Compound  Symmetry  Case  Functional  Result
hafnium(IV) carbide  Fm-3m, cubic  iron diffusion via vacancies, replacing carbon, with a carbon-site vacancy as its partner  optB86b-vdW on r2SCAN geometries  magnetic moment of Fe at the transition state 1.12 μB
AlNTi2  P63/mmc, hexagonal  iron hopping between interstitial positions  DFT (r2SCAN)  magnetic moment of Fe at the transition state 2.19 μB; saddle-point relaxation volume 9.9 Å³; shortest Fe–Al separation in the transition-state geometry 2.20 Å; shortest Fe–Ti separation in the transition-state geometry 2.45 Å
pentatitanium trisilicide  P63/mcm, hexagonal  iron diffusion via vacancies, replacing titanium, with a titanium-site vacancy as its partner  PBEsol on r2SCAN geometries  magnetic moment of Fe at the transition state 0.9 μB